* Ti2SnPtS8 in P3m1, neutral S vacancy (site 1 of 8), 36-atom cell: PBEsol+DMFT max. long-lived d moment (PM state) 0.334 Bohr magnetons, largest equal-time local magnetic moment of any d shell 1.466 Bohr magnetons
* SrYAuSe₃ in P2₁/m: DFT-PBEsol mean atomic volume 25 A^3/atom
* Li₂CaPbCl₆ in R3, point defect Cd_Li (site 2 of 2), substitution level 1/8: CAM-B3LYP calculated energy of the lowest unoccupied state relative to the highest occupied state 3.747 eV, net magnetic moment of the simulation cell (spin only) 1 Bohr magnetons, largest single-site spin moment (m_max) 0.248 Bohr magnetons
* Re₂SSe₂Te in P1̄, point defect Cr_Re (next to 3 Re, 1 S, 3 Se and 2 Te), substitution level 1/12: r2SCAN+rVV10 net magnetic moment of the simulation cell (spin only) 1 Bohr magnetons, largest single-site spin moment (m_max) 2.012 Bohr magnetons
* AgZnPO₄ in I4̄, (100)-oriented surface, 5.1 Å thick: DFT (LDA) (remark: doubtful: it includes the strain energy of another functional's geometry) surface energy 0.7 J/m^2
* Mg₂CdZnTe₄ in R3m, (112̄0)-oriented surface, 11.2 Å thick: MACE-MPA-0 (machine-learned potential) surface energy 0.2 J/m^2
* LiNbWO₆ in P4̄2₁m, (100)-oriented surface, 4.7 Å thick: optPBE-vdW (remark: doubtful: it includes the strain energy of another functional's geometry) surface energy 0.8 J/m^2
* weberite-type La₃NbO₇ in Pnma, point defect Y_La (6-fold site), substitution level 1/12: DFT-PBEsol length of lattice vector a 7.652 Å, b-axis lattice constant 11.05 Å, cell parameter along the c axis 7.644 Å, mean dopant-site bond length (CN = 6) 2.312 Å, ΔV_atom/V_atom -0.709 %
* Zr₃GeO₈ in I4̄2m: rev-vdW-DF2 calculated width of the largest electronic gap close to E_F 4.120 eV, calculated energy of the lowest unoccupied state relative to the highest occupied state 4.120 eV
* AgSO4 in P-1, P substituting for S, 1 in 6: DFT-r2SCAN substitutional energy -2.0 eV
* SrPdNiSb₂ in P4/nmm: rMS-RPBEl electronic density of states near the Fermi level (within about 0.4 eV) 0.535 states/eV per atom
* LaRuZn, (101̄0) thin film, ca. 12 Å thick, in the ordered crystal's own setting, outermost La sites occupied by Nd: DFT-r2SCAN magnetic moment 0.4 μB per atom
* Ga2SiS in I-42d, (110) surface, 7.8 Å film: DFT-r2SCAN electron affinity 4.0 eV
* TiRu₂Ni₂Al₃ in Amm2, point defect Co_Ru, 12.5% Co doping: SOGGA11 electronic density of states near the Fermi level (within about 0.4 eV) 0.512 states/eV per atom
* Ti₃Nb₂CN₄ in I4mm: DFT-HSE06 electronic density of states near the Fermi level (within about 0.4 eV) 0.310 states/eV per atom
* AgCu₆ in Immm, (100)-oriented surface, 5.3 Å thick: HISS calculated band-gap energy 0.0 eV